When melt-quenched amorphous SiO₂–Al₂O₃–MgO (56.1 mol% SiO₂, 22 mol% Al₂O₃, 22 mol% MgO) is calculated with DFT (r2SCAN) (remark: a learned potential made the glass), the dielectric constant κ (static) is 6.28.
When melt-quenched amorphous Ge₁₅As₃₄Se₅₁ (at.%) is calculated with r²SCAN+rVV10 (remark: a learned potential made the glass), the mass density ρm is 4.393 g/cm³, the tensile modulus is 18.2 GPa, the mean coordination is 2.64, the average bond length is 2.425 Å and the E_form is -0.0805 eV atom⁻¹.